Simulation summary

Formula	Space group	Method	Volume [Å³/atom]
Cu4Ni5Co	P4/mmm	MACE-MPA-0 (machine-learned potential)	11.4
Ru5TaSi4	P4/mmm	DFT-PBEsol	12.9